First-principles data

formula	symmetry	case	theory	remark	result
gas-phase DI channel e⁻ + AsCl2Br → 2e⁻ + AsCl2⁺ + Br	-	-	B2GP-PLYP-D3(BJ)//ωB97X-D3(BJ)	not checked against measurements	thermochemical threshold at 0 K 11.16 eV
adsorbed antimony atom on a freestanding β-Sb monolayer	-	-	hybrid DFT (HSE06)	-	lowest-energy charge state for a mid-gap Fermi level 0.00 e; highest thermodynamically stable charge state 0.00 e; minimum stable defect charge q_min -1 e
an As dangling bond (backed by two Ga and one As) near the interface of Al2O3 on As-terminated GaAs(001)	-	1.6 Å into the GaAs from interface 2, the lower As-terminated (001) face of GaAs against Al2O3, total charge 0, reaction: As• + H2 → As-H + H	HISS	one path at one site in one model; the bonds that change differ from those named; the released atom ends up bonded, not free; not checked against measurements	energy of the transition state relative to the neutral passivated site alone and a free H atom -1.71 eV; energy of the final state relative to the neutral passivated site alone and a free H atom -2.21 eV
Ir3/Ru(0001)	-	lowest form found, unreacted with the surface	DFT (PBEsol)	the same calculation in r2SCAN+rVV10 missed its lab check	Eb/n relative to isolated adatoms (positive = attractive) 0.40 eV; energy to remove one atom from the cluster as an isolated adatom 0.72 eV; formation energy per atom with respect to bulk metal 1.10 eV; average energy per atom needed to remove all atoms of the cluster from the surface to vacuum as free atoms 7.28 eV
monoclinic ZrO2	P2_1/c, #14	germanium atom occupying a zirconium lattice site (Ge_Zr)	r2SCAN with HSE06 band edges	the carriers may be the host's own; a charge may not be stable; a further charge may be stable	maximum stable charge state, q_max 2 e
a C dangling bond (backed by three Si, a C adatom on the hollow site) near the interface of SiO2 on the polar faces of 4H-SiC (model 3)	-	0.4 Å into the amorphous SiO2 from interface 1, the Si face, (0001), of 4H-SiC against SiO2	hybrid DFT (HSE06)	one site in one model	integrated spin density in charge state -1 0.00 Bohr magnetons; shortest bond distance from the C atom, to a neighbouring Si, charge state -1 1.877 Å; atomic charge of C in the intrinsic atomic orbital basis, charge state -1 -1.00 e
isolated neutral Na–Sn atom pair	-	lowest electronic state found, the interaction energy over the bare nuclei's repulsion	scalar-relativistic r2SCAN	not checked against measurements	φ(r = 2 Å) 0.000353; φ(r = 2.2 Å) -1.07e-05; φ(r = 2.4 Å) -0.000248
Cu2O(100) with 5.6 bridging OH per nm² (a model of copper's native oxide)	-	bis(ethylcyclopentadienyl)ruthenium adsorbed on a full inhibitor layer of butanethiol (bound by BuSH + OH* → C4H9S* + H2O; 5.6 per nm²), less one molecule per cell,, 1.43 nm² cell	HSE06-D3(BJ)//r2SCAN+rVV10	not checked against measurements	energy change on adsorption of the intact molecule (negative if bound) -0.67 eV
amorphous oxide with a metal composition of In:Ga:Zn = 1:3:2	-	Ga atom (bonded to 4 O; 2.30 Å from the defect) at an O vacancy holding one H (charge -1; as H on metal; the missing O was bonded to 2 Ga and 1 Zn; nearest metals Zn at 1.2 Å, Ga at 1.8 Å, Ga at 2.2 Å, Zn at 3.1 Å and Zn at 3.6 Å)	HSE06 on r2SCAN geometries	such values missed their lab check; a learned potential made the glass; metals trap two of the electrons, and in HSE06 such forms are almost never as stable as charge +1; includes a lasting rearrangement of the glass	⁷¹Ga C_Q 14.5 MHz
gas-phase reaction CH3C(CH2)NC(CH3)NCCH2 → CH3C(CH2)NCCH3 + CH2CN	-	-	RPBE//PBE0-D3(BJ)	not checked against measurements	reaction enthalpy at 298 K 195.6 kJ/mol
gas-phase dissociative ionization e⁻ + Mo(NtBu)2H2 → Mo(NtBu)2H⁺ + H + 2 e⁻	-	-	PBE0-D3(BJ)//ωB97X-D3(BJ)	not checked against measurements	thermochemical threshold at 0 K 9.46 eV
third transition state in the aqueous cleavage of the Si-O bond of Si(OH)2-O in the ring Si(OH)2O(SiH2O)2 (a cluster model of strained SiO2) by water (helped by H3PO4)	-	3 further explicit waters, etchant at 1 mol/L, associative path; at this point: Si-O breaks and H transfer	ωB97M-V/SMD//B3LYP-D4	-	Wiberg bond index (WBI) for the Si-O bond to the departing group 0.37; intrinsic atomic orbital partial charge on the central silicon atom 1.87 e; partial charge on the leaving oxygen from intrinsic atomic orbital analysis -0.91 e
pristine Si(100) in the p(2×2) buckled-dimer reconstruction after an uptake of 5.1 HCl nm⁻²	-	recoil ejection of Cl from the surface, kick along the outward normal to the Cl atom, which has 1 Cl-Si bond to the surface and is outermost, 1.18 nm² cell at 0 K	RPBE on r2SCAN geometries	the same calculation in r2SCAN missed its lab check on differences between elements' cohesive energies	energy required to fully detach neutral Cl without re-optimisation of any atomic positions 3.93 eV
the Σ85 (760)[001] symmetric tilt grain boundary in fcc Ir	-	-	DFT (r2SCAN)	not checked against measurements; a lower structure may exist; the work of separation may be too high; may not be converged; may depend on the cell's size	work of separation 5.15 J/m2
gaseous RuOBr⁻	-	anion of: bromooxoruthenium	ωB97M-V//ωB97X-D3(BJ)	-	ground-state multiplicity 5
Ag adatom on Pd(111)	-	-	transition-state theory on PBEsol	the same calculation in r2SCAN+rVV10 missed its lab check on barriers	k_hop per path along the easiest direction (T = 25 °C) 3.9e+10 s⁻¹
bare NiSi(010), in the setting Pnma, whose b is the shortest axis	-	surface Ni atom (bonded to 4 Si, and to 2 C of the adsorbate; 0.3 Å above the adsorbate-free surface's top heavy atom) beside intact adsorbed thiophene, coverage 0.89 per nm²	r2SCAN+rVV10	the thin slab distorts; the surface is metastable, as it has a lower form	shortest Ni-Si bond distance 2.28 Å; length of the longest nickel–silicon bond 2.36 Å; minimum Ni–C bond distance to the adsorbed species 2.10 Å; d_max(Ni–C_ads) 2.11 Å
clean (100) surface of TiN	-	reaction MoOCl4 → MoOCl3* + Cl* at a full inhibitor layer of aniline (bound by aniline → C6H6N* + ½ H2; 4.5 per nm²), less one molecule per cell,, 1.78 nm² cell	r2SCAN+rVV10	-	reacting Mo-Cl distance at the transition state 3.61 Å; reacting Mo-Ti distance at the transition state 2.83 Å; reacting Cl-Ti distance at the transition state 2.35 Å
gallium phosphide GaP	-	molybdenum atom occupying a gallium lattice site (Mo_Ga), charge +1, 2 unpaired electrons, no free-carrier scattering, 1e20 defects/cm³	HSE06 (partly with r2SCAN force constants) + T-matrix and Boltzmann transport	the same calculation in r2SCAN missed its lab check on dopants that give free carriers; the defect's scattering is probably a little low; leaves out scattering by the defect's spin or reorientation; from a small supercell, whose images affect the defect strongly	κ_lat at 300 K with the defect modeled as a pure force-constant perturbation 72.2 W m⁻¹ K⁻¹
Si dangling-bond center (•Si≡N3) with its Si replaced by Sb near the interface between SiO2 and the underlying Si3N4	-	6.8 Å into the amorphous Si3N4 from interface 1	HISS	one site in one model; a metastable level in HSE06; the same calculation in HSE06 missed its lab check	ε(0/-1) − E_VBM, a-Si3N4 3.61 eV
gas-phase oxidative addition of HI to RhCl(PF3) to form RhHClI(PF3)	-	-	ωB97X-D3(BJ)	-	Hirshfeld charge of the rhodium atom in the product 0.29 e
Cu2O(100) with 5.6 bridging OH per nm² (a model of copper's native oxide) versus amorphous SiO2 with 4.1 OH per nm²	-	initial uptake of tetraisopropoxohafnium with no inhibitor, precursor at 10 Pa	transition-state theory on r2SCAN+rVV10 (no better than guessing on published processes)	this method missed its lab check on sticking probabilities; first steps on ideal surfaces, not a film's selectivity; one patch of a glass that a learned potential made; the slab has a lower form; this approach missed its lab check on selectivity	log₁₀ of the uptake selectivity ratio, oxidized Cu over SiO2, at 150 °C 0.0; log₁₀ of the uptake selectivity ratio, oxidized Cu over SiO2, at 250 °C 0.0; log₁₀ of the uptake selectivity ratio, oxidized Cu over SiO2, at 350 °C 0.0
TiO2 in the rutile structure	-	stress-free, space group P42/mnm, the ideal rutile cell's axes a ≤ b, single domain at 0 K and fixed strain	DFT (LDA)	the same calculation in r2SCAN+rVV10 missed its lab check; functionals disagree over twofold along one direction; undoped rutile TiO2 comes out much too soft	εs along a 197; static permittivity εb 197; static dielectric tensor component εcc 334
β-Ga2O3	C2/m	As on O's site, on the O site with 3 Ga neighbours at a mean 1.91 Å, net spin 0 μB at charge +1 and 1 μB at charge 0, in a metastable form at charge +1	DD-r2SCAN	a lower electronic state was found; one charge is never the lowest (negative U); one vibration describes it poorly; such values missed their lab check	S (q = +1, from the q = 0 geometry) 36; effective mode energy in charge state +1, one-dimensional +1/0 configuration coordinate 47 meV; effective mode energy in charge state 0, one-dimensional +1/0 configuration coordinate 40 meV